Computed values

When monoclinic CsC2O2 [C2/m] (-2.4% [010] uniaxial strain) is calculated with N12-SX, the calculated minimum direct energy gap is 4.319 eV.
When tetragonal Mo5NbRh2 [P-4m2] is calculated with DFT-r2SCAN, the calculated Eg is 0.00 eV.